{"formula": "intermetallic ThAuIn", "sg": "F-43m", "xc": "r2SCANh", "net spin moment [Bohr magnetons per atom]": 0.0}
{"formula": "CsYAc2Sb2Te2", "sg": "R-3m", "xc": "r2SCAN+rVV10", "mean atomic volume [Å3/atom]": 39}
{"formula": "Ba4Mn3Th(PO4)8", "sg": "C2/m", "xc": "r2SCAN+U", "heat of formation [eV/atom]": -2.8}
{"formula": "Zr2CO2", "sg": "P-3m1", "xc": "r2SCAN", "heat of formation [eV/atom]": -2.5}